{"formula": "GeH4 on unpassivated, bare Rh(111)", "case": "coverage 1.01 per nm², reacted: split into GeH (on Rh) and 3 × H (on Rh), 3 Ge-H bonds opened", "xc": "vdW-DF2", "length of the shortest adsorbate-to-surface Ge-Rh bond [Å]": 2.45}